Simulation summary

formula & symmetry & case & functional & result \\
\hline
Sn$_{3}$ZrS$_{7}$Se & P3m1, no. 156 & under +1.12% shear between [11$\bar{2}$0] and [1$\bar{1}$00] & r2SCAN+D3(BJ) & softest optical mode frequency at q = 0 (negative if unstable) 18.06 cm^-1 \\
Nb$_{2}$BaO$_{6}$ & C2/m, no. 12 & -2.4% uniaxial deformation along [001], cell otherwise fixed & r2SCAN meta-GGA & softest optical mode frequency at q = 0 (negative if unstable) 80.39 cm^-1 \\
InCsO$_{2}$ & R$\bar{3}$m, no. 166 & - & PBEsol+D3 & softest optical mode frequency at q = 0 (negative if unstable) 60.05 cm^-1 \\
Y$_{4}$Sb$_{2}$S$_{3}$ & P$\bar{3}$m1, no. 164 & - & HSE06+D3(BJ) & softest optical mode frequency at q = 0 (negative if unstable) 40.97 cm^-1 \\
InAl4P5 & R3m & - & PET-OMat-S (machine-learned potential) & softest optical mode frequency at q = 0 (negative if unstable) 52.25 cm^-1; lattice thermal conductivity (κ$_{xx}$ + κ$_{yy}$ + κ$_{zz}$)/3 at 300 K 31.90 W m-1 K-1; in-plane (⊥ c) lattice thermal conductivity at 300 K 41.31 W m-1 K-1; lattice thermal conductivity in the c direction at 300 K 13.07 W m-1 K-1; isotropic average of the lattice thermal conductivity tensor at 300 K in the absence of isotopic disorder 31.95 W m-1 K-1 \\
Sn$_{5}$C & P3m1, no. 156 & - & DFT-LDA & softest optical mode frequency at q = 0 (negative if unstable) 33.43 cm^-1 \\
W$_{8}$TaZr & P$\bar{1}$, no. 2 & - & PET-MAD-S 1.6 (machine-learned potential) & softest optical mode frequency at q = 0 (negative if unstable) 113.7 cm^-1 \\
Cd5SSe4 & I-4 & - & Stillinger-Weber (force field) & softest optical mode frequency at q = 0 (negative if unstable) 99.90 cm^-1 \\
Y2In2GaN5 & R-3m & -1.5% biaxial strain in the (10-10) plane & DFT (PBEsol) & softest optical mode frequency at q = 0 (negative if unstable) 50.43 cm^-1 \\
InZr$_{2}$N & R$\bar{3}$m, no. 166 & - & DFT (PBEsol) & softest optical mode frequency at q = 0 (negative if unstable) 89.82 cm^-1 \\
Ti2GaP & Cmcm & on the lattice of Zr2GaP & DFT (PBEsol) & softest optical mode frequency at q = 0 (negative if unstable) 72.45 cm^-1 \\
Co$_{3}$ZrSi$_{2}$ & P6/mmm, no. 191 & - & HSE06 hybrid DFT & softest optical mode frequency at q = 0 (negative if unstable) -70.05 cm^-1 \\